Calculated properties

Sc6SiTe5 (C2/m) by r2SCAN meta-GGA => EFG tensor eigenvalue Vzz for Si 0.16 ×10²¹ V/m², EFG asymmetry parameter η at the Si site 0.75
Al11O15N (P1) by r2SCAN meta-GGA => EFG tensor eigenvalue Vzz for N 1.37 ×10²¹ V/m², EFG asymmetry parameter η at the N site 0.73, magnitude of the N quadrupole coupling constant 0.676 MHz, highest pure quadrupole resonance frequency of nitrogen 0.630 MHz
UPCl10 (P-1) by r2SCAN+rVV10 => EFG tensor eigenvalue Vzz for P -0.21 ×10²¹ V/m², EFG asymmetry parameter η at the P site 0.65
SrLaMg2Rh (P4/mmm) by r2SCAN meta-GGA => EFG tensor eigenvalue Vzz for Rh 19.7 ×10²¹ V/m², EFG asymmetry parameter η at the Rh site 0.00
NaMnSi2O6 (C2/c) by r2SCAN+U => EFG tensor eigenvalue Vzz for Na 1.20 ×10²¹ V/m², EFG asymmetry parameter η at the Na site 0.63, magnitude of the Na quadrupole coupling constant 3.02 MHz, highest pure quadrupole resonance frequency of sodium 1.60 MHz, EFG tensor eigenvalue Vzz for Mn -4.48 ×10²¹ V/m², EFG asymmetry parameter η at the Mn site 0.06
SrCoSb2 (P21/m) by r2SCAN+rVV10 => EFG tensor eigenvalue Vzz for Sr -1.37 ×10²¹ V/m², EFG asymmetry parameter η at the Sr site 0.28, magnitude of the Sr quadrupole coupling constant 10.1 MHz, highest pure quadrupole resonance frequency of strontium 1.67 MHz, EFG tensor eigenvalue Vzz for Co 1.82 ×10²¹ V/m², EFG asymmetry parameter η at the Co site 0.41
La2Zn7In (P-4m2) by r2SCAN meta-GGA => EFG tensor eigenvalue Vzz for La 6.63 ×10²¹ V/m², EFG asymmetry parameter η at the La site 0.21, magnitude of the La quadrupole coupling constant 33.0 MHz, highest pure quadrupole resonance frequency of lanthanum 7.05 MHz, EFG tensor eigenvalue Vzz for In -9.17 ×10²¹ V/m², EFG asymmetry parameter η at the In site 0.00
Sc3RuAl3Sn2 (P-62m) by r2SCAN meta-GGA => EFG tensor eigenvalue Vzz for Sn -7.98 ×10²¹ V/m², EFG asymmetry parameter η at the Sn site 0.00